Crystal; Symmetry; Theory; Remark; net magnetization [μB/atom]
monoclinic TmCuS2; P2/m; r²SCAN; 4f moments left out; 0.00
K2SnO2; P212121; r²SCAN; -; 0.00
rhombohedral CaSnSe2; R-3m; r²SCAN; -; 0.00
rhombohedral Y3O3SCl; R-3m; r²SCAN; -; 0.00
hexagonal ScNiP; P6_3/mmc; r²SCAN; -; 0.00
Na2SbF5; P1; r²SCAN; -; 0.00
hexagonal TiV2B6; P6/mmm; r²SCAN; -; 0.00
orthorhombic Ba2AuAl; Amm2; r²SCAN; -; 0.00